crystal & space group & experiment & functional & remark & formation energy [eV/atom] \\
\hline
Ba$_{2}$Te$_{2}$Se$_{3}$S & #42 & - & PBEsol & - & -1.07 \\
chalcopyrite AgGaS2 & I-42d & formation enthalpy -302.8 kJ/mol (298 K, EMF) & PBEsol & - & -0.53 \\
Ca$_{6}$Se$_{3}$S$_{2}$ & #12 & - & HSE06 & - & -2.01 \\
Tl$_{2}$HfCl$_{2}$Br$_{4}$ & #12 & - & LDA & doubtful: it includes the strain energy of another functional's geometry & -1.48 \\
Ti$_{2}$Sn$_{3}$S$_{7}$Se$_{3}$ & #156 & - & PET-OMAD-S+D3(BJ) (machine-learned potential) & - & -0.82 \\
Nb$_{4}$C$_{3}$N & #123 & - & HSE06 & doubtful: it includes the strain energy of another functional's geometry & -0.78 \\
Mg$_{2}$Si & #189 & Mg2Si (cubic, Fm-3m): formation enthalpy -63.59 kJ/mol & vdW-DF2 & - & -0.06 \\
B5N2P2As & R3m & - & PET-OMat-S (machine-learned potential) & - & -0.11 \\
TiRuGe & #187 & - & RPA@r²SCAN & - & -0.48 \\
NaRhTe$_{2}$ & #164 & - & r²SCAN & - & -0.71 \\
BAl4Sb5 & Cm & - & HSE06 & - & -0.08 \\
CsScSeTe & R3m & - & MS-B86bl & - & -1.43 \\